[DFT-r2SCAN] ordered Sr0.5Ca0.5Si2 [P-3m1]: density = 2.96 g/cm³, energy above competing phases = 16 meV/atom, cohesive energy = 4.17 eV/atom, states at Fermi level = 0.17 per eV per atom
[DFT-HSE06] Rb4ZnSbCl3 [P4/nmm]: density = 3.29 g/cm³, energy above competing phases = 23 meV/atom
[DFT-r2SCAN] Nb2BN [R-3m]: density = 7.72 g/cm³, energy above competing phases = 204 meV/atom, cohesive energy = 6.83 eV/atom, states at Fermi level = 0.40 per eV per atom; vs experiment: Nb2BN (orthorhombic, Cmcm): density 7.85 g/cm³ (powder, X-ray density, nitrogen-deficient Nb2BN(1-x), X-ray diffraction)
[DFT-r2SCAN] BaB2C5 [C2]: density = 3.41 g/cm³, energy above competing phases = 9 meV/atom, cohesive energy = 6.83 eV/atom